## orthorhombic Li2MgGeO4 (Pmn21)
r²SCAN results
lattice thermal conductivity along the most conductive direction at 300 K (BTE, r2SCAN): 24.68 W/(m·K)

## orthorhombic Zn2VN3 (Cmc21)
r²SCAN results
lattice thermal conductivity along the most conductive direction at 300 K (BTE, r2SCAN): 28.60 W/(m·K)
κL(isotopically pure)/κL(natural) − 1 (r2SCAN, 300 K): 3.56 %